[LAK on r²SCAN geometries] a-InGaZnO4 (cooling rate 270 K/ps), O atom (bonded to 3 In and 1 Ga; 3.61 Å from the defect) at an O vacancy (charge 0; the missing O was bonded to 1 In, 1 Ga and 2 Zn; nearest metals Ga at 1.5 Å, In at 1.9 Å, Zn at 2.2 Å, Zn at 2.5 Å and In at 3.5 Å) (remark: such values missed their lab check; a learned potential made the glass): ¹⁷O quadrupolar coupling constant C_Q = 2.13 MHz